Calculated properties

Q: What does PBE give for PdNi(11-20) surface (#166) (t_film = 6.6 Å)?
A: The total magnetic moment per atom is 0.54 μ_B/atom.

Task: estimate the PBEsol result for a thin (001)-oriented layer of Fe (roughly 8 Å in thickness, outermost Fe sites occupied by Co) (remark: doubtful: the cells may be in different spin or electronic states, so their differences needn't come from the stated change).
Answer: total magnetic moment per atom 2.19 μ_B/atom

Q: What does LDA give for MnBi(11-20) surface (#194) (t_film = 6.2 Å)?
A: The total magnetic moment per atom is 1.73 μ_B/atom.

Q: What does WC give for a thin (110)-oriented layer of VPtSi (approximately 8 Å thick, indexed in the unit cell of the ordered structure)?
A: The total magnetic moment per atom is 0.26 μ_B/atom.